HfZrSeS5 (Pm); r²SCAN+rVV10 and r²SCAN (remark: signs depend on the cell's orientation); piezoelectric matrix element d$_{11}$ (strain-charge form) 3.0 pC/N; piezoelectric matrix element d$_{12}$ (strain-charge form) -0.2 pC/N; piezoelectric matrix element d$_{13}$ (strain-charge form) -0.6 pC/N; piezoelectric matrix element d$_{15}$ (strain-charge form) 0.1 pC/N; piezoelectric matrix element d$_{24}$ (strain-charge form) 3.7 pC/N; piezoelectric matrix element d$_{26}$ (strain-charge form) -0.6 pC/N
RbNa$_{2}$TaSe$_{4}$ (I$\bar{4}$2m, #121); r²SCAN+rVV10 (remark: has imaginary modes); lowest phonon frequency ω$_{min}$ (imaginary shown as negative) -39 cm^-1; largest phonon frequency in the Brillouin zone 295 cm^-1; highest long-wavelength LO phonon frequency ω$_{LO}$ 295 cm^-1